{"formula": "tritin tetranitride", "sg": "No. 220", "xc": "DFT-PBE", "remark": "doubtful: the gap is so narrow that the bands may be inverted", "hole mass (harmonic mean over directions) [m_e]": 1.933}
{"formula": "ordered AlP0.75As0.25", "sg": "No. 38", "case": "+1.2% strain applied along the [010] axis", "xc": "DFT-r2SCAN", "hole mass (harmonic mean over directions) [m_e]": 0.360, "energy relative to the unstrained cell [meV/atom]": 1.223, "uniaxial stress, positive in tension [GPa]": 1.540}
{"formula": "ordered PbS0.5Te0.5", "sg": "No. 12", "xc": "DFT-r2SCAN", "remark": "doubtful", "hole mass (harmonic mean over directions) [m_e]": 0.129}
{"formula": "CuAuK2O4", "sg": "No. 38", "xc": "mBJ", "remark": "doubtful", "hole mass (harmonic mean over directions) [m_e]": 3.024}
{"formula": "ordered AlSe0.5S0.5", "sg": "No. 160", "xc": "r²SCAN+rVV10", "hole mass (harmonic mean over directions) [m_e]": 0.588}
{"formula": "PbH2GeO4", "sg": "I-42d", "xc": "mBJ", "remark": "doubtful", "hole mass (harmonic mean over directions) [m_e]": 2.207}
{"formula": "hexagonal tungstia", "sg": "No. 191", "case": "+0.5% strain applied along the [11-20] axis", "xc": "DFT-PBE", "remark": "doubtful", "hole mass (harmonic mean over directions) [m_e]": 1.922}
{"formula": "B4N3P", "sg": "No. 187", "xc": "DFT (LDA)", "hole mass (harmonic mean over directions) [m_e]": 0.077, "shear modulus (Hill average) [GPa]": 65.89, "Young's modulus (Hill average) [GPa]": 164.8, "elastic constant C11 [GPa]": 643.5, "elastic constant C12 [GPa]": 208.0}
{"formula": "SnBa5O6", "case": "2D slab", "xc": "DFT-r2SCAN", "hole mass (harmonic mean over directions) [m_e]": 8.053}
{"formula": "AlGa2PAs2", "sg": "No. 5", "xc": "PBE+D3(BJ)", "hole mass (harmonic mean over directions) [m_e]": 0.183}
{"formula": "ordered Hf0.25Ti0.75O2", "sg": "No. 21", "xc": "GFN1-xTB (tight binding)", "remark": "doubtful", "hole mass (harmonic mean over directions) [m_e]": 3.727}
{"formula": "ordered WSe1.5S0.5", "case": "2D slab", "xc": "DFT-PBEsol", "hole mass (harmonic mean over directions) [m_e]": 0.443}
{"formula": "CsKH6PbO6", "sg": "No. 146", "xc": "DFT-PBE", "remark": "doubtful", "hole mass (harmonic mean over directions) [m_e]": 4.011}
{"formula": "ordered Mg0.25Zn0.75O", "sg": "No. 38", "case": "+1% strain applied along the [100] axis", "xc": "DFT-PBE", "hole mass (harmonic mean over directions) [m_e]": 0.674}
{"formula": "Zr2SrPbO6", "sg": "No. 123", "case": "in the BaSrZr2O6 lattice", "xc": "BLYP", "remark": "doubtful", "hole mass (harmonic mean over directions) [m_e]": 1.663}
{"formula": "Mg2Na2CS", "sg": "No. 99", "case": "-0.75% biaxial strain parallel to (001)", "xc": "PW91", "remark": "doubtful", "hole mass (harmonic mean over directions) [m_e]": 1.059}
{"formula": "LiInH2F2", "sg": "No. 160", "case": "under an applied pressure of 6 GPa", "xc": "DFT-PBEsol", "hole mass (harmonic mean over directions) [m_e]": 0.731}
{"formula": "Zn3K2P2Br2", "sg": "No. 46", "case": "applied [001]–[100] shear of +3%", "xc": "RPBE", "hole mass (harmonic mean over directions) [m_e]": 1.184}
{"formula": "K2AuScCl6", "sg": "Fm-3m", "xc": "DFT-PBEsol", "hole mass (harmonic mean over directions) [m_e]": 0.731}
{"formula": "HfPbGeSiO8", "sg": "P-1", "xc": "DFT-PBE", "hole mass (harmonic mean over directions) [m_e]": 1.707}
{"formula": "zinc-blende ZnTe", "xc": "rSCAN", "hole mass (harmonic mean over directions) [m_e]": 0.225, "experiment": "hole mass 0.68 m_e (zincblende, 300 K)"}
{"formula": "Cd5ZnTe6", "sg": "No. 157", "xc": "DFT-r2SCAN", "hole mass (harmonic mean over directions) [m_e]": 0.246}
{"formula": "Al2Sc3YN6", "sg": "No. 8", "case": "-1% strain applied along the [001] axis", "xc": "DFT-PBE", "hole mass (harmonic mean over directions) [m_e]": 0.442, "energy relative to the unstrained cell [meV/atom]": 0.774, "uniaxial stress, positive in tension [GPa]": -2.026}
{"formula": "ordered In0.5Ga0.5N", "sg": "No. 8", "case": "+1% strain applied along the [010] axis", "xc": "DFT-PBE", "hole mass (harmonic mean over directions) [m_e]": 0.145, "energy relative to the unstrained cell [meV/atom]": 0.802, "uniaxial stress, positive in tension [GPa]": 1.929}